First-principles data

Formula  Symmetry  Method  Result
Li4Be3ZnSb4  I-42m  r2SCAN  B0 56 GPa
Cs2Cu2ThS4  Pnnm  HSE06  formation energy from the elements -1.34 eV per atom